{"formula": "cubic ZrO2", "xc": "PET-OMat-S (machine-learned potential)", "bulk modulus [GPa]": 236, "experiment": "ZrO2 (cubic, Fm-3m): bulk modulus = 239 GPa (film, nanostructure, nanocrystalline, 5-10 nm grains, stabilizer-free, derived from indentation, nanoindentation)"}
{"formula": "NiAg3", "sg": "Pm-3m", "case": "in the unit cell of PtAg3", "xc": "EAM (force field)", "bulk modulus [GPa]": 117}